Computed values

With the learned potential PET-MAD, at its own relaxed structure and not DFT's, we obtain for C3Ca2 (C2/m, No. 12) an equilibrium volume predicted by a machine-learned interatomic potential of 14.60 Å³/atom, a formation energy from a machine learning potential at its own optimized geometries of -0.277 eV/atom and a MLIP energy above competing phases (MLIP-relaxed structures) of -136 meV/atom.
Calculations on Mn3IrCu2 (C2/m) with DFT (r2SCAN) yield a D_calc of 10.09 g/cc, a decomposition energy ΔEd (compound minus competing phases) of 73 meV/atom, a cohesive energy of the solid of 4.27 eV/atom and a DOS at the Fermi level of 0.39 per eV per atom.
Calculations on Ga2O5Sn2 (C2/c, No. 15) with r²SCAN+rVV10 yield a calculated min. direct gap of 2.99 eV.
With DFT (r2SCAN), we obtain for CCr3Sn (Cmcm, No. 63) a net magnetic moment μ of 0.00 μB/atom.
With DFT (r2SCAN), we obtain for Y2CuHfO6 (C2/m) a maximum on-site magnetic moment of 0.64 Bohr magnetons, a saturation magnetic polarisation Js of 0.00 T and an energy of the lowest non-ferromagnetic order relative to the ferromagnetic state of -10 meV per magnetic atom.
Calculations on Cs2O7Se2 (P2_1, No. 4) with hybrid DFT (HSE06) yield a calculated band gap of 5.45 eV.
With r²SCAN+rVV10, we obtain for AgCu3S8 (C2/m, No. 12) an E_f of -0.17 eV/atom.
With r²SCAN+rVV10, we obtain for Sn2MoO7 (P21/c) a calculated band gap of 0.00 eV.
With DFT (r2SCAN), we obtain for Ge3MoSr3V2 (Pmmm, No. 47) an average volume per atom of 27.1 Å³/atom.
Calculations on TiCrIr2 (I4/mmm) with DFT (r2SCAN) yield an E_f of -0.61 eV/atom.
With DFT (r2SCAN), we obtain for Be6CrMn2Nb4 (R-3m, No. 166) an average volume per atom of 12.6 Å³/atom.
Calculations on Y2NiO5 (C2/m) with r²SCAN+U yield an average volume per atom of 12.4 Å³/atom.